DFT results

WC-type tantalum mononitride, N-vacancy-assisted migration of N-site P, path: the lowest for long-range travel within one plane
functional: DFT-PBEsol
remark: a doubtful electronic state; not checked against measurements
migration barrier E_m: 4.53 eV

NiSi2 (space group Fm-3m), Cd migration by the interstitial mechanism
functional: DFT-r2SCAN
remark: not checked against measurements
3D migration barrier: 1.92 eV
solution energy at the highest saddle point, relative to bulk Cd: 7.05 eV

titanium disilicide (TiSi2) (space group Cmcm), Mg interstitial migration, b > c > a
functional: DFT-r2SCAN
remark: not checked against measurements
E_m along [100]: 1.32 eV
in-plane migration barrier, (010) plane: 1.41 eV
3D migration barrier: 1.86 eV
solution energy at the highest saddle point, relative to bulk Mg: 6.15 eV

Ta (space group P42/mnm), Be migration by the interstitial mechanism
functional: RPBE on r2SCAN geometries
remark: not checked against measurements; activation energies built on it missed their lab check
3D migration barrier: 0.85 eV